Computed values

crystal; space group; functional; states at the Fermi level [per eV per atom]
AlGaIr2Ti2; P-6m2; r²SCAN; 0.40
Co6InAs4; P-6m2; r²SCAN; 0.52
Sc2Pd4GaSn; R-3m; r²SCAN; 0.46
NiRu5Ga6; Immm; r²SCAN; 0.49